DFT results

[Stillinger-Weber (force field)] trigonal Cd₂ZnSe₃ [P3m1] (remark: without LO-TO splitting): highest zone-center phonon = 313 cm⁻¹